r2SCAN on HSE06 geometries predicts that N substituting for O paired with N substituting for O in baddeleyite-type hafnia (+3 charge state, spin-1/2, at O sites with 3 and 3 Hf neighbors at average distances of 2.08 and 2.08 Å respectively, near-C1 symmetry) has a net spin on all the Hf atoms of 0.10 electrons, a net spin on all the N atoms of 0.78 electrons and a net spin on all the O atoms of 0.12 electrons.